orthorhombic Zr3P2S2 (#65), (010) slab by DFT-r2SCAN => r2SCAN E_ads(NH3, molecular) -1.24 eV
orthorhombic ordered Ta1.5Nb0.5Si (#65), (201) slab by DFT-PBEsol => surface energy per unit area 2.87 J/m2